{"formula": "strontium lithium silicide (Sr2LiSi)", "sg": "Amm2, No. 38", "xc": "PBEsol", "lowest optical-branch frequency at the BZ center (negative for an imaginary mode) [1/cm]": 87.25, "electron-phonon coupling constant λ": 0.437, "mean free path of electrons at 300 K [nm]": 3.192}
{"formula": "Sc2Te2O6ClF", "sg": "Pm, No. 6", "xc": "PBEsol", "lowest optical-branch frequency at the BZ center (negative for an imaginary mode) [1/cm]": 50.94, "⟨ε∞⟩": 3.803, "long-wavelength refractive index n∞ averaged over polarisation directions": 1.950}